[r2SCAN+rVV10] monoclinic PdTe5 (palladium telluride) (P2/m), (001) face, terminated by a half-occupied layer of Te, with Te and Te beneath: vertical relaxation of surface tellurium (negative towards the centre of the slab) = -0.31 Å
[r2SCAN+rVV10] monoclinic Sc3Te4 (scandium telluride) (C2/m), (100) face, terminated by a half-occupied layer of Sc, with Te, Te, Sc and Sc beneath: vertical relaxation of surface scandium (negative towards the centre of the slab) = -0.45 Å
[r2SCAN] Ag2SbBS4 (Pmn21), (010) surface, ending in 2 Ag over 2 S: vertical relaxation of surface silver (negative towards the centre of the slab) = -0.46 Å
[r2SCAN] orthorhombic ScVO4 (scandium vanadium oxide) (Cmcm), (112) face, O-terminated, with O, O and VO beneath: vertical relaxation of surface oxygen (negative towards the centre of the slab) = 0.53 Å
[r2SCAN] B20 RhSi, (110) face, Si-terminated, with RhSi beneath: vertical relaxation of surface silicon (negative towards the centre of the slab) = -0.13 Å
[r2SCAN] orthorhombic Pr-Ru-Sn compound PrRuSn (Pnma), (001) face, Pr-terminated, with Sn beneath: vertical relaxation of surface praseodymium (negative towards the centre of the slab) = -0.35 Å
[r2SCAN] rhombohedral NaMn(CN)3 (R-3), (01-12) face, terminated by Na (out of NaC), with N, C (out of NaC) and N beneath: vertical relaxation of surface sodium (negative towards the centre of the slab) = -0.86 Å
[r2SCAN] TaSn2 (Fddd), (001) surface, ending in half a plane of Sn over Sn: vertical relaxation of surface tin (negative towards the centre of the slab) = -0.48 Å